DFT-HSE06 gives the Hf_Si–V_N complex in β-silicon nitride (charge -2, spin 1/2, on the N site with 3 Si at a mean 1.74 Å, about Cs symmetry, nucleus: Si with 3 N at 1.80 to 1.82 Å, 2.62 Å from the atom with the most spin, mean of 2 alike) (remark: the isotropic part lacks core polarization) a ²⁹Si principal hyperfine coupling constant (smallest in magnitude) of 48.7 MHz, a middle principal silicon-29 HFC value by magnitude of 61.1 MHz and a largest-magnitude principal value of the ²⁹Si hyperfine tensor of 64.0 MHz.
PBEsol on rescaled r2SCAN geometries gives a pair of substitutional Zr and F atoms on the Cu sublattice of cubic copper in Fm-3m, cubic (108-atom host supercell) (remark: the same calculation in r2SCAN missed its lab check on indium's pairs in Cu and Ag; the interaction reaches far, so further shells and periodic images may matter) an E_bind for the most energetically favourable geometry found (positive if bound) of 0.946 eV.
TASK on r2SCAN geometries predicts that cubic ZnS (F-43m) doped with Al on 3.12% of the Zn sites (8.0×10²⁰ cm⁻³) (regularly spaced neutral dopants, constrained to the pristine r2SCAN cell, no SO coupling) (remark: the same calculation in HSE06 missed its lab check) has a theoretical ΔE_g on doping (host-like band edges) of -0.012 eV.
rev-vdW-DF2 predicts that atomic B on the Mo/Si-terminated tetragonal MoSi2(110) surface (1.9 B/nm², most stable site) has a ν_min(B) (lowest of 3 modes, fixed host) of 233 cm^-1, a ν_mid(B) (middle of 3 modes, fixed host) of 546 cm^-1 and a wavenumber ν̃ of the highest of three localised boron vibrations in a static lattice of 809 cm^-1.
DD-RSH-CAM gives the Ga_Ge defect in triclinic Ge4SeS3 in P-1, triclinic (ordered compound, not a random alloy, Wyckoff site 2i, 3 × S at d_avg = 2.44 Å) a nearest-neighbour Ga–S distance, charge state +1 of 2.31 Å, an off-center distance of the Ga dopant, charge state +1 of 0.30 Å, a nearest-neighbour Ga–S distance, charge state 0 of 2.41 Å, an off-center distance of the Ga dopant, charge state 0 of 0.11 Å, a nearest-neighbour Ga–S distance, charge state -1 of 2.59 Å and an off-center distance of the Ga dopant, charge state -1 of 0.22 Å.
r2SCAN ΔSCF on r2SCAN+rVV10 geometries gives a surface Ga atom (bonded to 5 O; 1.7 Å below the adsorbate-free surface's top heavy atom) beside reacted ZnEt2 (split into C2H5Zn (on Ga and O) and C2H5 (on Ga)) on β-Ga2O3 (010) surface without adsorbates (0.73 nm⁻² coverage) (remark: its lab check passed, but had no case like this; the surface is metastable, as it has a lower form; its calibration, in a metal, may not carry over; other products may be lower) an E_B(Ga 2p3/2) (adsorbate-free surface E_vac = 0, calibrated to one experimental line) of 1123.54 eV.
DFT-HSE06 gives a Si vacancy near the interface of ZrO2/SiO2 on Si(001) (1.7 Å into the Si from interface 1, the upper (001) face of Si against SiO2, at a site bonded to 4 Si) (remark: one site in one model; a nearby site is lower; a lower state of another sort isn't counted; the defect moves or rebonds away from this site; includes a wider rearrangement of the stack; this method missed its lab check; includes rebonding) an E − E_v of Si for the vertical +1 → 0 transition of 0.96 eV, an E_relax after vertical transition (+1 → 0) of 0.58 eV and a mass-weighted displacement ΔQ between charge states +1 and 0 of 18.3 amu^½ Å.
ωB97X-D3(BJ) predicts that the transition state of the gas-phase oxygen transfer WCp2 + N2O → WOCp2 + N2 (triplet PES) has an imaginary frequency magnitude of 373 cm^-1, a W···N separation in the additional bonding contact between the reactants of 2.49 Å, a W–N Mayer BO (additional inter-reactant bond) of 0.34, a Hirshfeld fragment charge (first reactant) of 0.38 e and a net spin population on the first reactant fragment of 1.07.
LAK on r2SCAN geometries gives an O atom (bonded to 3 Ga at 1.83 to 1.88 Å) in indium gallium oxide (amorphous, 1 In per 2 Ga) (melt-quench model no. 5, without defects) (remark: such values missed their lab check; a learned potential made the glass) a ¹⁷O quadrupole coupling constant (C_Q) of 5.01 MHz.
DFT-r2SCAN gives the Co_Y defect in cubic yttrium oxide (charge-state-specific ground-state geometry) (remark: the supercell may bias an open shell's anisotropy; not checked against measurements) a lower bound over defect orientations of the formation energy change per unit tensile biaxial strain in the (001) plane, charge -2, Fermi level at VBM of -46 meV/%, a biaxial strain coefficient of the defect formation energy ((001) plane, tensile positive), highest value over all orientations, charge state -2, Fermi energy at the valence-band edge of -15 meV/%, a lowest slope of formation energy vs. tensile strain among defect orientations, uniaxial stress along [110], charge -2, Fermi level at the valence band maximum of -44 meV/% and a maximum strain derivative of the defect formation energy over orientations, uniaxial tension along [110], charge state -2, Fermi level at the VBM of 26 meV/%.
vdW-DF2 predicts that atomic N adsorbed on bare tetragonal W2N(001), of the β-Mo2N type (adsorbate density 0.68 nm^-2) (remark: the same calculation in r2SCAN+rVV10 missed its lab check; the clean slab has a lower form in this method; the surface is metastable, as it has a lower form) has a binding energy to the surface (negative if bound) of -5.81 eV and an E_ads (vs. ½ N2) of -0.69 eV.
ωB97X-D3(BJ) predicts that the gas-phase reaction HfCp2Cl2 + Si(NH2)4 → Hf(NH2)CpCl2 + Si(NH2)3(cyclo[CHCHCHCHCH]) (second reactant: a molecular model of an amino group; surface modeled: silicon nitride) (remark: another of the model's groups binds in the highest saddle, which may lie too low) has a Δ‡S at 298 K and 1 bar (singlet PES, referenced to separated reactants) of -209.8 J/(mol K) and a ΔZPE‡ (singlet, relative to separated reactants) of 8.4 kJ mol⁻¹.
r2SCAN+rVV10 predicts that Ce-doped antipolar orthorhombic Pbca ZrO2 with 6.25% of the cation sites occupied by Ce (ε_xx = ε_yy = +1% referred to the polar phase's (111) plane, this phase's own lowest-energy orientation, one SQS realization, Zr30Ce2O64) has an effective coordination number (ECN) of Ce of 6.8, a mean Ce bond length of 2.276 Å, an effective coordination number (ECN) of Zr of 6.8, a mean Zr bond length of 2.160 Å, an effective coordination number (ECN) of O of 3.4 and a mean O bond length of 2.164 Å.
LC-ωPBE-D3(BJ)/SMD//B3LYP-D4 gives the aqueous cleavage of the Si-O bond of Si(OSiH3)2(OH)-OH (a cluster model of SiO2) by OH⁻ (3 further explicit waters, etchant at 1 mol/L, associative path) (remark: this method missed its lab check; the change with temperature is unreliable) a log10 of the reaction rate per bond in 1/s from the Eyring equation at 80 °C with 1 M etchant of 3.5.
DFT-r2SCAN predicts that Cr at the Mo(001)/TiN(001) coincidence interface (A = 0.79 nm² per solute, coincidence lattice of 8:9 surface meshes, azimuthal rotation 45°, TiN strained by -0.7% and -0.7%) (remark: not checked against measurements; an idealized interface, with no sites tried inside the TiN) has a solute segregation energy to the free TiN fracture surface relative to a substitutional site in bulk Mo (negative if bound) of 1.86 eV.
G0W0@ωB97X-D3(BJ)//ωB97X-D3(BJ) gives gaseous VCl3(NiPr2) (name: trichloro(diisopropylamido)vanadium) (remark: not checked against measurements) an electron binding energy of occupied level 25, numbered downward from the highest with degenerate levels taken together of 16.3 eV, an electron binding energy of occupied level 26, numbered downward from the highest with degenerate levels taken together of 17.3 eV, an electron binding energy of occupied level 27, numbered downward from the highest with degenerate levels taken together of 18.8 eV, an electron binding energy of occupied level 28, numbered downward from the highest with degenerate levels taken together of 20.6 eV, an electron binding energy of occupied level 29, numbered downward from the highest with degenerate levels taken together of 23.0 eV and an electron binding energy of occupied level 30, numbered downward from the highest with degenerate levels taken together of 23.8 eV.